Computed values

* the first transition state in the aqueous cleavage of the Al-O bond of [Al(OH)3-OSi(OH)3]⁻ (a cluster model of a silicate of Al) by HF, 3 further explicit waters, etchant at 1 mol/L, a path on which the metal first binds the new group; at this point: Al-F forms: ωB97M-V/SMD//B3LYP-D4 WBI of the Al–O bond to the leaving group 0.57, intrinsic atomic orbital (IAO) charge on the Al center 1.50 e, IAO atomic charge on the departing O atom -1.08 e, Al-F Wiberg bond order (forming bond) 0.18
* second transition state in the aqueous cleavage of the Al-O bond of Al(OH)2(H2O)-OSi(OH)3 (a cluster model of a silicate of Al) by oxalic acid, 3 further explicit waters, etchant at 1 mol/L, a path on which the metal first binds the new group; at this point: Al-O forms: ωB97M-V/SMD//B3LYP-D4 WBI of the Al–O bond to the leaving group 0.58, intrinsic atomic orbital (IAO) charge on the Al center 1.51 e, IAO atomic charge on the departing O atom -1.06 e, Al-O Wiberg bond order (forming bond) 0.06